Computed values

crystal	space group	system	theory	result
orthorhombic Ge1 Mn2 S4	Pnma, orthorhombic	at a temperature of 300 K	r²SCAN	κ<sub>ph</sub> ∥ a 1.6 W/mK; κ<sub>L</sub> along b 2.4 W/mK; lattice thermal conductivity κ<sub>l</sub> in the c direction 3.2 W/mK
CuMnSbS4	Imma	at 600 K	r²SCAN	50% thermal conductivity accumulation frequency at 100 nm grain size 49 1/cm; 90% thermal conductivity accumulation frequency at 100 nm grain size 121 1/cm